DFT results

NaBr (P6_3/mmc, no. 194), input structure in space group P-62m by DFT-PBE => ρ_calc 3.025 g cm⁻³, average nearest-neighbor distance 3.053 angstrom, lattice parameter along the a axis 4.157 angstrom, c 7.549 angstrom, minimum Na–neighbor distance d_min 3.053 angstrom; vs expt.: NaBr (Fm-3m): density = 3.2 g/cm³ (single crystal, 293 K)
ordered Sn0.5Ge0.5Te2, nanosheet by DFT (LDA) => mean density of states in a window of roughly ±0.2 eV centred on EF 0.639 states/eV per atom